Simulation summary

r²SCAN run on diffusion of the Al self-interstitial along the coincidence interface of Al3Sc(111) with N-terminated WC-type TaN(0001), commensurate 1:4 interface supercell, rotated 0°, TaN strained -1.6%/-1.6% (remark: this method missed its lab check; an idealized interface) finished: segregation energy from the same defect in bulk Al3Sc (negative if bound) = -0.62 eV
GGA-PBEsol run on diffusion of the Al vacancy along the Σ5 (210)[001] symmetric tilt grain boundary in L12 Al3Sc (remark: not checked against measurements) finished: segregation energy from the same defect in bulk Al3Sc (negative if bound) = -0.89 eV